Computed values

When C2N2S3Zr (P1, #1) is calculated with r²SCAN+rVV10, the density is 2.45 g/cm³ and the cohesive energy is 5.41 eV/atom. We ran r2SCAN on NaCl-type zinc selenide and found that its density is 6.38 g/cm³, its energy above competing phases is 319 meV/atom, its cohesive energy is 2.53 eV/atom and its states at Fermi level is 0.23 per eV per atom. Experimentally, ZnSe (F-43m) has a cohesive energy of 119.2 kcal/mol (atomization energy per formula unit). Experimentally, ZnSe (cubic, F-43m) has a density of 5.266 g/cm³ (300 K). We ran r2SCAN on CdLi2Th (Fm-3m, #225) and found that its density is 6.96 g/cm³, its cohesive energy is 2.49 eV/atom and its states at Fermi level is 0.256 per eV per atom. When Ba2O6PbSb (Fm-3m, #225) is calculated with r2SCAN, the density is 7.49 g/cm³, the energy above competing phases is 0 meV/atom, the cohesive energy is 4.81 eV/atom and the states at Fermi level is 0.10 per eV per atom. We ran r²SCAN+rVV10 on O8PbSnW2 (C2, #5) and found that its density is 7.75 g/cm³ and its cohesive energy is 5.89 eV/atom. When HNSi2Sr6 (I4/m, #87) is calculated with r2SCAN, the density is 3.67 g/cm³, the energy above competing phases is 14 meV/atom and the cohesive energy is 3.31 eV/atom. When ZrAgSn (P63mc) is calculated with PBEsol, the density is 8.75 g/cm³ and the states at Fermi level is 0.38 per eV per atom. We ran r²SCAN+rVV10 on tantalum diphosphide (C2/m, #12) and found that its density is 8.49 g/cm³, its energy above competing phases is -58 meV/atom, its cohesive energy is 5.92 eV/atom and its states at Fermi level is 0.05 per eV per atom. As measured, it has a density of 8.41 g/cm³ (NbAs2 type). We ran r²SCAN+rVV10 on Ag4BrI3 (Pm-3m, #221) and found that its density is 6.89 g/cm³, its energy above competing phases is 16 meV/atom and its cohesive energy is 2.61 eV/atom. When IrLi2Sn (F-43m, #216) is calculated with PBEsol, the density is 9.01 g/cm³ and the states at Fermi level is 0.38 per eV per atom. We ran r2SCAN on β-lanthanum scandium borate (R32, #155) and found that its density is 3.80 g/cm³, its energy above competing phases is -6 meV/atom and its cohesive energy is 7.04 eV/atom. Measurements on LaSc3(BO3)4 (monoclinic, C2/c) find a density of 3.8 g/cm³ (single crystal, undoped). When KMo2SbO8 (P-1) is calculated with r2SCAN, the density is 4.29 g/cm³, the energy above competing phases is -4 meV/atom and the cohesive energy is 5.15 eV/atom. We ran r²SCAN+D4 on aluminum hydroxide (P-1, #2) and found that its density is 2.54 g/cm³ and its energy above competing phases is 19 meV/atom. In experiments on it, the density is 2430 kg/m³, or 2.43 g/cm³ (nordstrandite, 298 K). We ran r²SCAN+rVV10 on O13S4Sr (C2/c, #15) and found that its density is 2.56 g/cm³, its energy above competing phases is 30 meV/atom and its cohesive energy is 4.47 eV/atom. We ran r²SCAN+rVV10 on AsBrGa (P63/mmc, #194) and found that its density is 4.57 g/cm³ and its cohesive energy is 3.08 eV/atom. We ran r2SCAN on LiRuO2 (Pnnm) and found that its density is 6.70 g/cm³, its energy above competing phases is 93 meV/atom, its cohesive energy is 4.81 eV/atom and its states at Fermi level is 0.37 per eV per atom. When CaNiSi2 (Cmcm, #63) is calculated with r2SCAN, the density is 3.86 g/cm³, the energy above competing phases is -12 meV/atom, the cohesive energy is 4.63 eV/atom and the states at Fermi level is 0.39 per eV per atom. We ran r²SCAN+rVV10 on BiInTe3 (R3m, #160) and found that its density is 6.41 g/cm³, its energy above competing phases is 29 meV/atom and its cohesive energy is 2.85 eV/atom. When BaAg3Sn (I4mm) is calculated with r2SCAN, the density is 7.37 g/cm³, the cohesive energy is 3.07 eV/atom and the states at Fermi level is 0.36 per eV per atom. We ran PBEsol on BaNaSb6 (Fm-3m, #225) and found that its density is 6.66 g/cm³ and its states at Fermi level is 0.60 per eV per atom. When CdF6GaLi (P-31c, #163) is calculated with PBE, the density is 4.67 g/cm³, the energy above competing phases is 25 meV/atom and the cohesive energy is 3.85 eV/atom. When Ba3O9Te2 (P63/mmc, #194) is calculated with r2SCAN, the density is 6.27 g/cm³, the energy above competing phases is -13 meV/atom and the cohesive energy is 4.74 eV/atom. We ran PBE on Cs2Pt3Te2Se2 (Fmm2) and found that its density is 6.86 g/cm³, its energy above competing phases is 3 meV/atom and its cohesive energy is 3.80 eV/atom. When YNiC2 (Amm2) is calculated with r²SCAN+rVV10, the density is 5.93 g/cm³, the energy above competing phases is -77 meV/atom, the cohesive energy is 6.62 eV/atom and the states at Fermi level is 0.27 per eV per atom. We ran r2SCAN on IrO4Os (Cmmm, #65) and found that its density is 11.61 g/cm³, its cohesive energy is 5.47 eV/atom and its states at Fermi level is 0.187 per eV per atom. We ran r2SCAN on AgBa2H6Na (P4/mmm, #123) and found that its density is 4.68 g/cm³, its energy above competing phases is 37 meV/atom and its cohesive energy is 2.61 eV/atom. We ran r²SCAN+rVV10 on SeCl4 (Fd-3m) and found that its density is 2.53 g/cm³ and its cohesive energy is 1.92 eV/atom. Experiment gives SeCl4 (C2/c) a density of 2.6 g/cm³ (298 K). We ran PBE on LaYFe4B4 (P4/mmm) and found that its density is 6.31 g/cm³, its energy above competing phases is 36 meV/atom, its cohesive energy is 5.71 eV/atom and its states at Fermi level is 0.61 per eV per atom. When Br2Cl2Zr (Cmmm, #65) is calculated with r²SCAN+rVV10, the density is 3.71 g/cm³, the energy above competing phases is 64 meV/atom and the cohesive energy is 4.12 eV/atom. When BiCdIO2 (I4mm, #107) is calculated with r²SCAN+rVV10, the density is 7.83 g/cm³, the energy above competing phases is 28 meV/atom and the cohesive energy is 3.37 eV/atom. We ran r2SCAN on BC4KN4 (I41/a, #88) and found that its density is 1.48 g/cm³, its energy above competing phases is 403 meV/atom and its cohesive energy is 5.69 eV/atom. When BC4KN4 (I41/a) is measured, the density is 1.479 g/cm³ (tetragonal, calculated from X-ray cell). When Dy2S6Sc3 (P-31c, #163) is calculated with r2SCAN, the density is 4.62 g/cm³, the energy above competing phases is 84 meV/atom and the states at Fermi level is 0.34 per eV per atom.